Task: estimate the r2SCAN with spin–orbit coupling result for YFe2Ga2B [P4/mmm].
Answer: magnetocrystalline anisotropy energy per unit volume 0.31 MJ/m³ and magneto-crystalline anisotropy energy E_MCA 0.084 meV per magnetic atom

Q: What does r2SCAN with spin–orbit coupling give for NiPdCu2 [Pmmn]?
A: The magnetocrystalline anisotropy energy per unit volume is 0.15 MJ/m³ and the magneto-crystalline anisotropy energy E_MCA is 0.045 meV per magnetic atom.

Task: estimate the r2SCAN with spin–orbit coupling result for the Hf-Co-Cu compound Hf5Co4Cu [#123].
Answer: magnetocrystalline anisotropy energy per unit volume 0.11 MJ/m³ and magneto-crystalline anisotropy energy E_MCA 0.027 meV per magnetic atom

Task: estimate the r2SCAN with spin–orbit coupling result for CoPdB [Fdd2].
Answer: magnetocrystalline anisotropy energy per unit volume 0.11 MJ/m³, magneto-crystalline anisotropy energy E_MCA 0.021 meV per magnetic atom, anisotropy field 1.2 T, hardness parameter κ 1.66 and theoretical maximum energy product 10 kJ/m³

Q: What does r2SCAN with spin–orbit coupling give for the Co-Rh-Pt compound Co2Rh5Pt2 [#12]?
A: The magnetocrystalline anisotropy energy per unit volume is 2.77 MJ/m³, the magneto-crystalline anisotropy energy E_MCA is 1.1 meV per magnetic atom, the anisotropy field is 9.5 T, the hardness parameter κ is 2.55 and the theoretical maximum energy product is 107 kJ/m³.

Task: estimate the r2SCAN with spin–orbit coupling result for Ta6Fe5Rh [Immm].
Answer: magnetocrystalline anisotropy energy per unit volume 0.095 MJ/m³ and magneto-crystalline anisotropy energy E_MCA 0.021 meV per magnetic atom

Q: What does r2SCAN with spin–orbit coupling give for Rb2MoF6 [P-3m1]?
A: The magnetocrystalline anisotropy energy per unit volume is -3.37 MJ/m³ and the magneto-crystalline anisotropy energy E_MCA is -3.2 meV per magnetic atom.

Q: What does r2SCAN with spin–orbit coupling give for the Ni-Rh-Pt compound NiRh3Pt12 [#123]?
A: The magnetocrystalline anisotropy energy per unit volume is -0.37 MJ/m³ and the magneto-crystalline anisotropy energy E_MCA is -0.14 meV per magnetic atom.

Q: What does r2SCAN with spin–orbit coupling give for Zr3MnN (zirconium manganese nitride) [#63]?
A: The magnetocrystalline anisotropy energy per unit volume is 0.12 MJ/m³ and the magneto-crystalline anisotropy energy E_MCA is 0.067 meV per magnetic atom.

Q: What does r2SCAN with spin–orbit coupling give for the Fe-Pt compound Fe5Pt4 [#139]?
A: The magnetocrystalline anisotropy energy per unit volume is -1.58 MJ/m³ and the magneto-crystalline anisotropy energy E_MCA is -0.25 meV per magnetic atom.

Q: What does r2SCAN with spin–orbit coupling give for K3GdAs2S8 [C2/c]?
A: The magnetocrystalline anisotropy energy per unit volume is 0.089 MJ/m³ and the magneto-crystalline anisotropy energy E_MCA is 0.21 meV per magnetic atom.

Task: estimate the r2SCAN with spin–orbit coupling result for Nb3MnRu4 [Pmmm].
Answer: magnetocrystalline anisotropy energy per unit volume 0.19 MJ/m³ and magneto-crystalline anisotropy energy E_MCA 0.15 meV per magnetic atom

Task: estimate the r2SCAN with spin–orbit coupling result for the Mn-Ni-Rh compound MnNiRh6 [#123].
Answer: magnetocrystalline anisotropy energy per unit volume -0.46 MJ/m³ and magneto-crystalline anisotropy energy E_MCA -0.15 meV per magnetic atom

Q: What does r2SCAN with spin–orbit coupling give for the Mn-Fe compound Mn2Fe3 [#123]?
A: The magnetocrystalline anisotropy energy per unit volume is -2.10 MJ/m³ and the magneto-crystalline anisotropy energy E_MCA is -0.17 meV per magnetic atom.

Task: estimate the r2SCAN with spin–orbit coupling result for the Ti-Nb-Co compound Ti4NbCo5 [#123].
Answer: magnetocrystalline anisotropy energy per unit volume -0.047 MJ/m³ and magneto-crystalline anisotropy energy E_MCA -0.0079 meV per magnetic atom

Q: What does r2SCAN with spin–orbit coupling give for RhPd8Ag2 [C2/m]?
A: The magnetocrystalline anisotropy energy per unit volume is 0.39 MJ/m³, the magneto-crystalline anisotropy energy E_MCA is 0.41 meV per magnetic atom, the anisotropy field is 3.5 T, the hardness parameter κ is 2.53 and the theoretical maximum energy product is 15 kJ/m³.

Task: estimate the r2SCAN with spin–orbit coupling result for RhPt3Cu [P21/m].
Answer: magnetocrystalline anisotropy energy per unit volume 6.07 MJ/m³, magneto-crystalline anisotropy energy E_MCA 2.7 meV per magnetic atom, anisotropy field 62 T, hardness parameter κ 11.23 and theoretical maximum energy product 12 kJ/m³

Task: estimate the r2SCAN with spin–orbit coupling result for CrWF6 [R-3].
Answer: magnetocrystalline anisotropy energy per unit volume -4.64 MJ/m³ and magneto-crystalline anisotropy energy E_MCA -1.5 meV per magnetic atom

Q: What does r2SCAN with spin–orbit coupling give for Ni3Ir [Pnma]?
A: The magnetocrystalline anisotropy energy per unit volume is 5.46 MJ/m³, the magneto-crystalline anisotropy energy E_MCA is 0.53 meV per magnetic atom, the anisotropy field is 20 T, the hardness parameter κ is 3.89 and the theoretical maximum energy product is 90 kJ/m³.

Task: estimate the r2SCAN with spin–orbit coupling result for the Co-Rh-Ir compound CoRh9Ir2 [#123].
Answer: magnetocrystalline anisotropy energy per unit volume 1.15 MJ/m³ and magneto-crystalline anisotropy energy E_MCA 1.2 meV per magnetic atom

Task: estimate the r2SCAN with spin–orbit coupling result for AlVO3 (aluminum vanadium oxide) [#62].
Answer: magnetocrystalline anisotropy energy per unit volume 0.021 MJ/m³ and magneto-crystalline anisotropy energy E_MCA 0.0058 meV per magnetic atom

Q: What does r2SCAN with spin–orbit coupling give for the Mn-Pd-In compound Mn2Pd8In [#12]?
A: The magnetocrystalline anisotropy energy per unit volume is 0.078 MJ/m³ and the magneto-crystalline anisotropy energy E_MCA is 0.041 meV per magnetic atom.

Q: What does r2SCAN with spin–orbit coupling give for the La-Co-Al compound LaCo2Al [#166]?
A: The magnetocrystalline anisotropy energy per unit volume is -1.18 MJ/m³ and the magneto-crystalline anisotropy energy E_MCA is -0.29 meV per magnetic atom.

Task: estimate the r2SCAN with spin–orbit coupling result for Ni2Rh [Immm].
Answer: magnetocrystalline anisotropy energy per unit volume 0.88 MJ/m³